First-principles data

According to r2SCAN, Y₃Pt₃InSn₂ in Amm2 has a reflectance (λ = 450 nm) of 47 %, a reflectance (λ = 550 nm) of 47 %, a reflectance (λ = 633 nm) of 51 % and a reflectance (λ = 650 nm) of 51 %.